Computed values

According to r2SCAN+rVV10, Cd₃Pb₅S₈ (space group R3̄m, No. 166) has an average volume per atom of 23.8 Å^3/atom. According to r2SCAN meta-GGA, ZnTi2O4 (space group R3m) has an average volume per atom of 10.8 Å^3/atom. At the r2SCAN meta-GGA level, SnAl₃ZnAs₅ (space group C222, No. 21) shows an average volume per atom of 23.9 Å^3/atom. At the r2SCAN+rVV10 level, NaCaAlH2F4 (space group P321) shows an average volume per atom of 12.4 Å^3/atom.